| compound | space group | case | method | remark | top optical phonon [cm⁻¹] |
|---|---|---|---|---|---|
| NiVSb2 | P6_3/mmc | - | MACE-MPA-0 (machine-learned potential) | without LO-TO splitting | 195 |
| MnCo7 | P-6m2 | - | r2SCAN | doubtful; without LO-TO splitting | 302 |
| Ir3Pt4Cu | P4/mmm | - | MACE-MPA-0 (machine-learned potential) | without LO-TO splitting | 201 |
| PbSiO4 | F-43m | - | PBEsol | without LO-TO splitting | 1026 |
| Ti4RuPd | P4/mmm | - | MACE-MPA-0 (machine-learned potential) | without LO-TO splitting | 317 |
| A15 V3Ge | - | - | LDA | without LO-TO splitting | 284 |
| zirconium silicon telluride | - | freestanding sheet, +1% uniaxial strain along a shortest lattice vector | PBEsol | without LO-TO splitting | 337 |
| La4Zn4InSn3 | Pm | - | PET-OMat-S (machine-learned potential) | without LO-TO splitting | 170 |